Al1 Ga2 In2 Sb5 (I4̄m2, no. 119)
functional: PET-OMAD-S (machine-learned potential)
elastic modulus C44: 30.07 GPa
Voigt-Reuss-Hill Poisson ratio ν_VRH: 0.278
empirically predicted hardness H_V: 3.461 GPa
speed of sound (longitudinal, polycrystalline): 3.720 km/s
polycrystalline transverse sound velocity: 2.063 km/s
Debye temperature (elastic): 217.8 K